Simulation summary

When Br_Se (site 2 of 3) in Pb6Se5Te in Pmmm (substitution level 1/20) is calculated with LDA (remark: doubtful: it includes the strain energy of another functional's geometry), the substitution energy is -0.75 eV.
When Sn_Al (site 3 of 6) in Al6Cu3Ru in P3m1 (substitution level 1/24) is calculated with r2SCAN, the substitution energy is 0.88 eV.
We ran PET-MAD-S 1.6 (machine-learned potential) on Sb_In in InPd3 in Pm-3m (substitution level 1/8) and found that its substitution energy is 0.00 eV.
We ran r2SCAN on K_La in Al2BaLaO6 in Fm-3m (substitution level 1/4) and found that its substitution energy is 8.58 eV.
We ran r2SCAN on P_O (site 2 of 2) in minium (trilead tetraoxide) (substitution level 1/16) and found that its substitution energy is 4.15 eV.
We ran MACE-MPA-0 (machine-learned potential) on P_As (site 1 of 3) in As4Ca2MnNi3 in C222 (substitution level 1/12) and found that its substitution energy is -0.33 eV.
We ran HSE06 on Pb_Si in Cu2MgS4Si in Pmn21 (substitution level 1/4) and found that its substitution energy is 2.40 eV.
We ran TM on Ni_Pd in AlPd in P213 (substitution level 1/16) (remark: doubtful: it includes the strain energy of another functional's geometry) and found that its substitution energy is 0.70 eV.
When Mo substituting for Pt in L12 FePt3 in Pm-3m (1 in 24) is calculated with r2SCAN-L (remark: not the ground state; doubtful: it includes the strain energy of another functional's geometry), the substitution energy is -0.11 eV.
When N substituting for O in IrO2 in Pa-3 (1 in 16) is calculated with r2SCAN, the substitution energy is 1.94 eV.
We ran HSE06 on Hf_V in α-trizinc divanadate (substitution level 1/4) (remark: doubtful: it includes the strain energy of another functional's geometry) and found that its substitution energy is 0.72 eV.
We ran HSE06 on Na_Ca (next to 12 Al and 4 Ca) in Al8Ca3Y in P3m1 (substitution level 1/9) and found that its substitution energy is 0.95 eV.